First-principles data

The reaction Mo(PhEt)(PhEt·H)* + H2 → Mo(PhEt·H)(H2)* + PhEt (with the co-reactant's H-H bond parted) on amorphous TiO2 with 4.1 OH per nm² after the reaction O-H* + Mo(PhEt)2 → O-Mo(PhEt)(PhEt·H)* (1.46 nm² supercell) was studied in HSE06-D3(BJ)//r²SCAN+rVV10 (remark: not checked against measurements; one patch of a glass that a learned potential made; the precursor's own reaction is doubtful), where its energy of the separated products relative to the separated reactants equals 1.00 eV. The reaction O-H* + Cu(hfac)2 → O-Cu(hfac)* + Hhfac (Cu(hfac)2 = bis(hexafluoroacetylacetonato)copper) at a full inhibitor layer of (dimethylamino)trimethylsilane (bound by SiMe3(NMe2) + H* → SiC3H9* + C2H7N; 0.7 per nm²) on methyl-functionalized amorphous SiO2 (model of SiOCH) with 2.8 Si-CH3/nm² and 1.4 OH/nm² (1.45 nm² supercell) was studied in HSE06-D3(BJ)//r²SCAN+rVV10 (remark: not checked against measurements; one patch of a glass that a learned potential made; the slab may have a lower form), where its energy of the separated products relative to the separated reactants equals 1.13 eV. Within r²SCAN+rVV10, the reaction GaMe3 → GaMe2* + Me* (GaMe3 = trimethylgallium) at a full inhibitor layer of butanethiol (bound by BuSH → C4H9S* + ½ H2; 5.6 per nm²), less one molecule per cell, on bare TiN(100) slab (1.78 nm² supercell) (remark: not checked against measurements; the inhibitors move aside, over an unknown barrier; the reference layer relaxed to a lower form) is found to have a ΔEr for forming the adsorbed products from the non-interacting reactants of 0.56 eV. The reaction O-H* + HfCl4 → O-HfCl3* + HCl at a full inhibitor layer of butyltrihydroxysilane (bound by Si(nBu)(OH)3 + OH* → SiC4H11O3* + H2O; 4.2 per nm²) on amorphous HfO2 film surface with an areal OH density of 6.7/nm² (1.19 nm² supercell) was studied in rev-vdW-DF2//r²SCAN+rVV10 (remark: not checked against measurements; one patch of a glass that a learned potential made; other bonds change too; the reference layer relaxed to a lower form), where its energy of the separated products relative to the separated reactants equals 0.45 eV. Within r²SCAN+rVV10, the reaction Si-H* + RuCp2 → Si-Ru(C5H5)* + CpH (with further changes of bonds; RuCp2 = bis(cyclopentadienyl)ruthenium) on Si(100)-(2×1), with one OH and one H on each dimer, and every OH on the same side of the row (1.18 nm² cell) (remark: not checked against measurements) is found to have a reaction energy from the separated reactants to the separated products, with the surface annealed of 0.42 eV. Within r²SCAN+rVV10, the reaction Hf(NMe2)4 → C8H23HfN4* + H* (by C-H scission; Hf(NMe2)4 = tetrakis(dimethylamido)hafnium) at a full inhibitor layer of 1,3-diisopropylimidazol-2-ylidene (bound by IiPr → C9H15N2* + ½ H2; 1.9 per nm²), less one molecule per cell, on bare Ru(0001) surface (1.57 nm² supercell) (remark: not checked against measurements) is found to have a ΔEr for forming the adsorbed products from the non-interacting reactants of -2.30 eV. The reaction N-H* + Ru(EtCp)2 → N-Ru(EtCp)* + EtCpH (Ru(EtCp)2 = bis(ethylcyclopentadienyl)ruthenium) on amorphous Si3N4 slab terminated by F (4.3 per nm²) and NH (4.3 per nm²) (1.16 nm² supercell) was studied in ωB97M-V//r²SCAN+rVV10 (remark: not checked against measurements; its edge-sharing tetrahedra may be unusually reactive; one patch of a glass that a learned potential made; the slab has a lower form), where its ΔEr for forming the adsorbed products from the non-interacting reactants equals 0.75 eV, its energy of the separated products relative to the separated reactants equals 2.48 eV and its desorption energy of the gaseous by-product equals 1.73 eV. Within r²SCAN+rVV10, the reaction HfCl4 → HfCl3* + Cl* at a full inhibitor layer of butanethiol (bound by BuSH + OH* → C4H9S* + H2O; 5.8 per nm²), less one molecule per cell, on (0001)-oriented hexagonal La2O3 with a hydroxyl-terminated surface carrying 10.0 OH sites per nm² (1.20 nm² supercell) (remark: not checked against measurements; other bonds change too; the inhibitors move aside, over an unknown barrier; the slab has a lower form; the surface has many forms, and lower ones may exist) is found to have a ΔEr for forming the adsorbed products from the non-interacting reactants of -1.46 eV. The reaction ZrCp(NMe2)3 → Zr(C5H5)(NMe2)2* + NMe2* (ZrCp(NMe2)3 = (cyclopentadienyl)tris(dimethylamido)zirconium) at a full inhibitor layer of (dimethylamino)trimethylsilane (bound by SiMe3(NMe2) → SiC5H14N* + ½ H2; 2.0 per nm²) on bare W(110) surface (1.48 nm² supercell) was studied in rev-vdW-DF2//r²SCAN+rVV10 (remark: not checked against measurements; a product has no bond to the surface, and might desorb; the inhibitors move aside, over an unknown barrier), where its ΔEr for forming the adsorbed products from the non-interacting reactants equals 0.72 eV. Within optB88-vdW//r²SCAN+rVV10, the reaction Ru(EtCp)2 → C14H17Ru* + H* (by C-H scission; Ru(EtCp)2 = bis(ethylcyclopentadienyl)ruthenium) on bare Ir(111) surface (1.02 nm² supercell) (remark: not checked against measurements) is found to have an annealed-surface reaction energy, separated reactants to adsorbed products of -2.22 eV. The reaction Mo(MeCp)(CO)2(NO) → Mo(CO)2(NO)* + MeCp* (Mo(MeCp)(CO)2(NO) = dicarbonyl(methylcyclopentadienyl)(nitrosyl)molybdenum) on amorphous MoO3 with an OH density of 4.1 nm⁻², as a model of native Mo oxide (1.46 nm² supercell) was studied in rev-vdW-DF2//r²SCAN+rVV10 (remark: not checked against measurements; a structure isn't fully relaxed; one patch of a glass that a learned potential made; other bonds change too), where its ΔEr for forming the adsorbed products from the non-interacting reactants equals -0.61 eV. The reaction MoCl5 → MoCl4* + Cl* at a full inhibitor layer of phenylphosphonic acid (bound by PhPO3H2 → PC6H6O3* + ½ H2; 2.0 per nm²), less one molecule per cell, on bare Mo(110) surface (1.54 nm² supercell) was studied in rev-vdW-DF2//r²SCAN+rVV10 (remark: not checked against measurements; its electronic state is in doubt), where its ΔEr for forming the adsorbed products from the non-interacting reactants equals -6.55 eV. Within rev-vdW-DF2//r²SCAN+rVV10, the reaction Ge-H* + Hf(NMe2)4 → Ge-NMe2* + HfH(NMe2)3 (Hf(NMe2)4 = tetrakis(dimethylamido)hafnium) on H-capped germanium (100)-(2×1) surface, one H on each atom of the dimers (1.28 nm² supercell) (remark: not checked against measurements) is found to have a ΔEr for forming the adsorbed products from the non-interacting reactants of 0.19 eV, an energy of the separated products relative to the separated reactants of 0.79 eV and a desorption energy of the gaseous by-product of 0.60 eV. The reaction O-H* + hexyne → O-(hexyne·H)* (hexyne = 3-hexyne) on OH-terminated disordered RuO2 layer on Ru(0001) at 3.8 OH/nm², modelling native ruthenium oxide (1.57 nm² supercell) was studied in optB88-vdW//r²SCAN+rVV10 (remark: not checked against measurements; a structure isn't fully relaxed; its electronic state is in doubt; one patch of a glass that a learned potential made; other bonds change too), where its ΔEr for forming the adsorbed products from the non-interacting reactants equals -1.63 eV. The reaction O-H* + MoF6 → O-MoF5* + HF on Si0.5Ge0.5(100):OH,H with OH on Si and H on Ge in each dimer, alternating sides along the row (1.22 nm² supercell) was studied in optB88-vdW//r²SCAN+rVV10 (remark: not checked against measurements; one random arrangement of the alloy), where its ΔEr for forming the adsorbed products from the non-interacting reactants equals -1.40 eV, its energy of the separated products relative to the separated reactants equals -1.01 eV and its desorption energy of the gaseous by-product equals 0.39 eV. Within r²SCAN+rVV10, the reaction HfCp(NMe2)3 → Hf(NMe2)3* + C5H5* (HfCp(NMe2)3 = (cyclopentadienyl)tris(dimethylamido)hafnium) on clean WC(0001) (W-terminated) (0.88 nm² supercell) (remark: not checked against measurements) is found to have an annealed-surface reaction energy, separated reactants to adsorbed products of -3.27 eV.